DFT results

CrI6Mn2 (C2/m, no. 12), +1% biaxial strain parallel to (001) by r2SCAN+rVV10 → maximum first-shell Mn–neighbour separation r_max 2.944 Å, strain component in the direction normal to (001) -0.611 %
Mn5Ni (Amm2, no. 38) by DFT-r2SCAN → maximum first-shell Mn–neighbour separation r_max 2.503 Å
Mn2NiPdAl4 (Pmmm), +4.5% biaxial strain in the (001) plane by DFT-PBEsol → maximum first-shell Mn–neighbour separation r_max 3.346 Å, strain component in the direction normal to (001) -3.168 %
Au5Mn (Pmmn, no. 59) by DFT-PBEsol → maximum first-shell Mn–neighbour separation r_max 2.947 Å
Mn3P (Cmcm, no. 63), -2.4% uniaxial strain parallel to [010] by DFT-PBEsol → maximum first-shell Mn–neighbour separation r_max 2.662 Å, mean ε_trans 0.824 %
β-manganese(II) pyrovanadate, -0.8% biaxial strain parallel to (001) by DFT-HSE06 → maximum first-shell Mn–neighbour separation r_max 2.303 Å, strain component in the direction normal to (001) 0.782 %
Li7Mn5O12 (P2/m, no. 10), -2% biaxial strain parallel to (100) by DFT-PBEsol → maximum first-shell Mn–neighbour separation r_max 1.956 Å, strain component in the direction normal to (100) 1.078 %
CrMn3Ni2 (Amm2, no. 38), +2.4% biaxial strain parallel to (001) by DFT-r2SCAN → maximum first-shell Mn–neighbour separation r_max 2.522 Å, strain component in the direction normal to (001) -2.120 %
TaMnIr2 (Pmmm), +1.5% biaxial strain in the (001) plane by DFT-PBEsol (remark: not the ground state) → maximum first-shell Mn–neighbour separation r_max 2.746 Å, strain component in the direction normal to (001) -1.556 %
Mn2NiPd3 (C2/m, no. 12), -2.4% uniaxial strain parallel to [010] by DFT-r2SCAN → maximum first-shell Mn–neighbour separation r_max 2.967 Å
MnFeSn (Pnma), -2.4% biaxial strain in the (001) plane by DFT-PBEsol → maximum first-shell Mn–neighbour separation r_max 2.706 Å, strain component in the direction normal to (001) 1.761 %
MnSn6 (Cmcm) by DFT-r2SCAN → maximum first-shell Mn–neighbour separation r_max 3.327 Å
CGa2Mn2Sc2 (C2/m, no. 12), P = 5 GPa by DFT-PBEsol → maximum first-shell Mn–neighbour separation r_max 1.813 Å, volume change -3.342 %
CrB-type manganese monoboride, -0.8% biaxial strain parallel to (010) by DFT-PBEsol → maximum first-shell Mn–neighbour separation r_max 2.182 Å, strain component in the direction normal to (010) 0.497 %
MnFe3Ni8 (Fmmm) by DFT-PBEsol → maximum first-shell Mn–neighbour separation r_max 2.562 Å
Mn3Ni4Pt4 (Immm, no. 71) by DFT-PBEsol (remark: not the ground state) → maximum first-shell Mn–neighbour separation r_max 2.782 Å
Mn4P3 (C2/m, no. 12), P = 6 GPa by DFT-r2SCAN → maximum first-shell Mn–neighbour separation r_max 2.549 Å, volume change -8.103 %
AlCo4Mn3 (Cmmm, no. 65), +2.25% biaxial strain parallel to (001) by DFT-PBEsol → maximum first-shell Mn–neighbour separation r_max 2.450 Å, strain component in the direction normal to (001) -2.182 %
NaMnO2 (sodium manganese(III) oxide) (P2/c, no. 13), -0.75% uniaxial strain parallel to [001] by DFT-PBEsol → maximum first-shell Mn–neighbour separation r_max 1.921 Å, mean ε_trans 0.167 %
AgMnS4Ti (Imma, no. 74), +3% biaxial strain parallel to (001) by DFT-r2SCAN → maximum first-shell Mn–neighbour separation r_max 2.464 Å, strain component in the direction normal to (001) -5.888 %
Mn3Cu (Pmmn), -2.25% uniaxial strain along [001] by DFT-PBEsol (remark: doubtful) → maximum first-shell Mn–neighbour separation r_max 2.525 Å, mean ε_trans 0.783 %
Co3MnPd (Imm2, no. 44), -1.2% biaxial strain parallel to (010) by DFT-PBEsol (remark: doubtful) → maximum first-shell Mn–neighbour separation r_max 2.556 Å, strain component in the direction normal to (010) 1.406 %
MnNi10 (C2/m), +2.4% uniaxial strain along [010] by DFT-PBEsol → maximum first-shell Mn–neighbour separation r_max 2.489 Å, mean ε_trans -0.832 %
CoHfMnPt (Pmmm, no. 47) by DFT-PBEsol → maximum first-shell Mn–neighbour separation r_max 2.798 Å
Fe3Mn13 (Amm2, no. 38), +1.2% biaxial strain parallel to (100) by DFT-PBEsol (remark: doubtful) → maximum first-shell Mn–neighbour separation r_max 2.536 Å, strain component in the direction normal to (100) -1.251 %
C5Cl3MnO5Sn (P21/c), +2% biaxial strain in the (001) plane by r2SCAN+rVV10 → maximum first-shell Mn–neighbour separation r_max 1.856 Å
Mn3B4 (Immm) by DFT-r2SCAN → maximum first-shell Mn–neighbour separation r_max 2.363 Å